NpS2Cl2 (C2/m) | r2SCAN+rVV10 | electron mass (at 3° from [101]) 5.6 m_e | electron mass (along b) 13 m_e | electron mass (at 2° from [10−1]) 28 m_e
EuPS$_3$ (P2$_1$/c) | r²SCAN | electron mass (at 4° from the normal to the bc plane) 0.62 m_e | electron mass (at 4° from c) 1.9 m_e | electron mass (along b) 3.2 m_e
UHSeBr (R3m) | r2SCAN+rVV10 | electron mass (in the ab plane) 1.7 m_e
Cl$_5$FRb$_2$Si (I4mm) | r2SCAN+rVV10 | electron mass (in the ab plane) 0.57 m_e | electron mass (along c) 0.71 m_e
LaBi2TaO7 (Imma) | r²SCAN | electron mass (along a) 0.34 m_e | electron mass (along c) 1.4 m_e | electron mass (along b) 3.0 m_e
C$_{12}$H$_{10}$CdN$_6$O$_3$ (P$\bar{1}$) | r2SCAN+rVV10 | electron mass (at 19° from [1−10]) 3.8 m_e | electron mass (at 4° from [110]) 6.4 m_e
MgCo2Cl6 (C2/m) | r2SCAN+U+rVV10 | electron mass (along b) 12 m_e
CsHSeO$_4$ (cesium hydroselenate) (P2$_1$/c) | r²SCAN | electron mass (at 3° from c) 0.59 m_e | electron mass (across that direction) 0.63 m_e
AgIn$_2$PSe$_2$ (I$\bar{4}$m2) | r2SCAN+rVV10 | electron mass (in the ab plane) 0.062 m_e | electron mass (along c) 0.090 m_e
Br$_3$FrK$_2$ (P$\bar{3}$m1) | r2SCAN+rVV10 | electron mass (in the ab plane) 0.38 m_e | electron mass (along c) 0.45 m_e
F$_5$GdPb (C2/c) | r²SCAN | electron mass (at 13° from [10−1]) 0.71 m_e | electron mass (at 22° from the normal to the bc plane) 0.97 m_e | electron mass (along b) 1.2 m_e
CuO$_2$Rb (Cmcm) | r²SCAN | electron mass (along c) 0.69 m_e | electron mass (along a) 7.8 m_e | electron mass (along b) 8.2 m_e
O$_{12}$Pm$_6$Te (R$\bar{3}$) | r²SCAN | electron mass (in the ab plane) 0.77 m_e | electron mass (along c) 1.1 m_e
Cu$_7$O$_{16}$Y$_4$ (P$\bar{1}$) | r²SCAN | electron mass (at 17° from a) 5.8 m_e | electron mass (at 11° from [111]) 9.1 m_e | electron mass (at 12° from [01−1]) 30 m_e
S$_2$SeTl (P1) | r2SCAN+rVV10 | electron mass (at 2° from [10−1]) 0.34 m_e | electron mass (at 21° from [011]) 0.70 m_e | electron mass (at 14° from [1−11]) 1.4 m_e
BaMn$_2$O$_8$V$_2$ (R$\bar{3}$) | r2SCAN+U | electron mass (in the ab plane) 4.8 m_e | electron mass (along c) 13 m_e